Simulation summary

According to r2SCAN, CrMn2Ga [Fm-3m] (+1.2% biaxial strain in the (001) plane) (remark: doubtful: the run may have ended in a false, metastable or unconverged electronic or spin state) has a volume of 15 Å³/atom.